Compound & Space group & System & Method & Cohesive energy [eV per atom] & lab value \\
\hline
Cs$_{2}$CdSn$_{3}$Se$_{8}$ & P2$_{1}$2$_{1}$2$_{1}$ & - & DFT-r2SCAN & 3.12 & - \\
CaFeSi$_{2}$O$_{6}$ & C2/c & - & DFT-r2SCAN & 6.11 & - \\
hexagonal Laves phase CaMg$_{2}$ & - & on the r2SCAN structure & RPA & 1.54 & - \\
Ba$_{3}$Gd$_{2}$P$_{4}$S$_{16}$ & Pbcn & - & r2SCAN+rVV10 & 4.54 & - \\
demicheleite-(Br) (bismuth thiobromide) & - & - & DFT-r2SCAN & 2.83 & - \\
plattnerite (plumbic oxide) & - & - & r2SCAN+rVV10 & 3.96 & cohesive energy = 232 kcal/mol \\
HgIn2Se4 & I-4 & - & DFT-r2SCAN & 2.79 & - \\
Pb$_{2}$MnO$_{4}$ & P$\bar{4}$2$_{1}$c & - & r2SCAN+rVV10 & 4.67 & - \\
C15 TaCo2 & Fd-3m & - & DFT-r2SCAN & 5.91 & - \\
Th3P4-type La$_{3}$Se$_{4}$ & - & - & r2SCAN+rVV10 & 5.68 & - \\
FeTe$_{2}$O$_{5}$Br & P2$_{1}$/c & - & DFT-r2SCAN & 3.90 & - \\
1T-titanium(IV) telluride & P$\bar{3}$m1 & - & r2SCAN+rVV10 & 4.14 & cohesive energy = 3.84 eV per atom (heats of formation) \\
half-Heusler LuPtBi & F-43m & - & DFT-r2SCAN & 5.19 & - \\
bismuth selenide iodide & Pnma & - & DFT-r2SCAN & 2.51 & - \\
barium sulphate & Pnma & - & DFT-r2SCAN & 5.18 & cohesive energy = 2929 kJ/mol (298 K, standard enthalpy of atomisation) \\
B2 RuAl & Pm-3m & on the r2SCAN structure & RPA & 5.55 & - \\
α-dilithium oxide & - & - & r2SCAN+rVV10 & 4.04 & cohesive energy = 4.04 eV per atom (cubic, atomization enthalpy at 298 K, thermochemical cycle) \\
L10 iron platinum & P4/mmm & - & DFT-r2SCAN & 5.51 & - \\
calcium aluminum silicon nitride & Cc & - & DFT-r2SCAN & 5.65 & - \\
magnesium gallium sulfide & C2/c & - & DFT-r2SCAN & 3.83 & - \\
NaInTe$_{2}$ & I4/mcm & - & DFT-r2SCAN & 2.75 & - \\
calcite-type iron(II) carbonate & - & - & DFT-r2SCAN & 5.60 & - \\
MoPt & Pmma & - & DFT-r2SCAN & 6.00 & - \\
CdSc$_{2}$S$_{4}$ & Fd$\bar{3}$m & - & DFT-r2SCAN & 4.80 & - \\